Computed values

Nd12Mn6Ga in Im-3; DFT-PBE; unit-cell parameter a: 10.02 Å
Zr₂S₂TeSe in P3m1, #156; optB88-vdW; mean density of states in a window of roughly ±0.4 eV centred on EF: 0.162 states/eV per atom
ordered MgS₀.₅Se₀.₅ in R3̄m, #166, -1.2% (112̄0) biaxial strain; PET-OMat-S (machine-learned potential); atomic volume: 19.0 Å^3/atom
Zr₂TaTiSe₈, ultrathin sheet; DFT-PBEsol (remark: doubtful); WF: 5.12 eV